Calculated properties

## MgO₈Sc₄Zn (R3m), substitutional B on the Zn site, 1 in 4
r2SCAN meta-GGA results
unit-cell parameter a: 6.152 Å
c lattice constant: 15.11 Å
avg. dopant–NN distance (4 neighbors): 1.795 Å
change in average atomic volume: -0.119 %

## Co₅Mn₆Ni (Immm)
DFT (PBEsol) results
V/N: 11.2 Å^3/atom

## SrV3O8 (C2/m), (100) surface, 8.6 Å film
r²SCAN+rVV10 results
highest spin magnetic moment among all atomic sites: 0.597 Bohr magnetons

## AuI (Cmcm), S substituting for I, 1 in 16
r²SCAN+D3(BJ) results
calculated largest gap near EF: 1.531 eV
calculated E_gap (HOMO-LUMO): 0.000 eV

## Fe₃Mn₂Ni₃Pt₂ (P4mm)
r²SCAN+rVV10 results
remark: not the ground state
electronic DOS in a window of about ±0.4 eV centered on the Fermi energy: 0.718 states/eV per atom
spin polarisation near the Fermi level: -56.44 %
highest spin magnetic moment among all atomic sites: 4.070 Bohr magnetons

## Bi₂MgSr₂ (Cmc2₁), (110)-oriented surface, 4.7 Å film
HSE06 hybrid DFT results
calculated smallest valence-to-conduction band gap at the same k-point: 1.445 eV

## Pt₇Zn₂ (P3̄1m)
HSE06 hybrid DFT results
bulk modulus B: 238 GPa

## RbGeO6I (P312), neutral Ge interstitial, 27-atom cell, from the pure elements
SevenNet-l3i5+D3(BJ) (machine-learned potential) results
E_f: -0.10 eV

## AuIn₂NiPd (P3m1), neutral Au on the Ni site (next to 1 Au, 7 In and 3 Ni), 30-atom cell
BEEF-vdW results
electronic DOS in a window of about ±0.4 eV centered on the Fermi energy: 0.429 states/eV per atom

## perovskite BiO₃Rh, (001)-oriented surface, 10.6 Å film
HSE06 hybrid DFT results
calculated smallest valence-to-conduction band gap at the same k-point: 1.622 eV

## ClIPb (P4/nmm), (100)-oriented surface, 14.2 Å film
r2SCAN meta-GGA results
electron affinity χ: 3.66 eV

## C₂Sc₂V (C2/c), (010)-oriented surface, 19.3 Å film
r2SCAN meta-GGA results
average nearest-neighbor distance: 2.086 Å
vertical distance between the film's topmost and bottommost nuclei: 19.09 Å
shortest interatomic distance d_min: 1.938 Å

## AlFeMn (P4/nmm), (100)-oriented surface, 4.2 Å film
r2SCAN meta-GGA results
surface formation energy: 1.96 J/m²

## tetragonal strontium hafnate (I4/mcm), substitutional Na on the Sr site, 1 in 6
DFT (PBEsol) results
remark: doubtful: the moment doesn't fit the electron count, so bands are partly filled on this k-mesh
total magnetic moment per cell: 0.717 Bohr magnetons
highest spin magnetic moment among all atomic sites: 0.062 Bohr magnetons

## Ag₈AuIn₃ (P3m1), neutral In on the Au site, 48-atom cell
HSE06 hybrid DFT results
remark: doubtful
electronic DOS in a window of about ±0.4 eV centered on the Fermi energy: 0.209 states/eV per atom

## Ag₂Ca (Imma), substitutional Hf on the Ca site, 1 in 8
HSE06 hybrid DFT results
electronic DOS in a window of about ±0.4 eV centered on the Fermi energy: 0.435 states/eV per atom

## AgCaSr (I4mm), (100)-oriented surface, 3.8 Å film
EV93 results
remark: doubtful: the cells may differ in a second way, such as a distortion that only some of them made, so their differences needn't come from the stated change
E_vac − EF: 2.83 eV

## CoNiSi (Pnma), (001) surface, 10.5 Å film
HISS results
electronic DOS in a window of about ±0.2 eV centered on the Fermi energy: 0.328 states/eV per atom

## RhW (P1̄)
r2SCAN meta-GGA results
electronic DOS in a window of about ±0.4 eV centered on the Fermi energy: 0.719 states/eV per atom

## MoReS₃Te (Pm)
HSE06+D3(BJ) results
electronic DOS in a window of about ±0.2 eV centered on the Fermi energy: 0.455 states/eV per atom

## AcCsS₂ (R3̄m), substitutional As on the S site, 1 in 14
TASK results
total magnetic moment per cell: 0.997 Bohr magnetons
highest spin magnetic moment among all atomic sites: 0.373 Bohr magnetons

## CP₃S₄Y₈ (R3̄m)
HSE06 hybrid DFT results
electronic DOS in a window of about ±0.4 eV centered on the Fermi energy: 0.234 states/eV per atom

## BaCoMnP₂, (100) slab, about 8 Å thick, with Ni for the outermost Mn
r2SCAN meta-GGA results
remark: doubtful
net magnetic moment μ: 0.21 μB per atom

## Mn (manganese metal) (P6₃/mmc), neutral native Mn interstitial, 36-atom cell, from the pure elements
HSE06 hybrid DFT results
remark: doubtful: it includes the strain energy of another functional's geometry
E_f: 2.81 eV